Compound & System & Theory & Remark & Stable charge with the Fermi level at the VBM of amorphous La2O3 [e] & Stable charge with the Fermi level at the CBM of amorphous La2O3 [e] \\
\hline
V_O defect in the interface region of a-La₂O₃ on a-SiO₂ & within a-La₂O₃, 4.1 Å beyond interface 1, first shell of 4 La & hybrid DFT (HSE06) & one site in one model; shallow levels aren't counted; a nearby site is lower; a lower state of another sort isn't counted; a lower structure may be missing & 2 & 0.00 \\